We ran r2SCAN on Hg_Cd at the (111) intrinsic stacking fault in CdTe (F-43m, No. 216) (q = 0) and found that its Bader charge on Hg at the site closest to the fault plane is 0.21 e, its shortest interatomic distance from Hg at the site adjacent to the fault plane (closest site) is 2.849 angstrom, its Q_Bader(Hg), far from the fault is 0.20 e, its nearest-neighbor distance of Hg far from the fault is 2.848 angstrom and its relaxation volume far from the fault is 0.5 Å^3.